DFT results

According to DFT-HSE06, Be on B's site next to N on B's site in h-BN (space group P63/mmc) (at the measured lattice, charge 0, spin 1/2, about Cs symmetry, nucleus: B with 3 N at 1.43 to 1.48 Å, 2.47 Å from the atom with the most spin) has a nuclear quadrupole coupling constant of ¹¹B of 3.44 MHz, an electric field gradient asymmetry parameter of 0.36, a Voronoi atomic spin population ρ of 0.009 electrons and a PAW-sphere p spin population of the atom of 0.001 electrons.